{"formula": "hexagonal YAgAl", "sg": "P6̄m2, no. 187", "case": "(112̄0) surface plane, film 4.6 angstroms in thickness", "xc": "HSE06 hybrid DFT", "remark": "doubtful: the cells may differ in a second way, such as a distortion that only some of them made, so their differences needn't come from the stated change", "N(E) within ~0.2 eV of E_F [states/eV per atom]": 0.673}
{"formula": "hexagonal Mg₆La₂Ge₃", "sg": "P6̄2m, no. 189", "case": "(101̄0) surface plane, film 7.1 angstroms in thickness", "xc": "r2SCAN+SOC", "remark": "doubtful", "N(E) within ~0.2 eV of E_F [states/eV per atom]": 0.362}
{"formula": "hexagonal MgCuP", "sg": "P6₃mc, no. 186", "xc": "GGA-PBEsol", "elastic constant C13 [GPa]": 59.20, "elastic constant C33 [GPa]": 113.8, "elastic constant C44 [GPa]": 51.03, "Poisson's ratio ν_H in the Hill approximation": 0.303, "polycrystalline longitudinal elastic wave velocity v_l [km s⁻¹]": 5.880, "v_t (polycrystal) [km s⁻¹]": 3.128}
{"formula": "hexagonal Sc₃FeGa₃Sn₂", "sg": "P6̄2m, no. 189", "case": "(101̄0) surface plane, film 18.0 angstroms in thickness", "xc": "BEEF-vdW", "remark": "doubtful: it includes the strain energy of another functional's geometry", "specific surface energy [J m⁻²]": 0.92}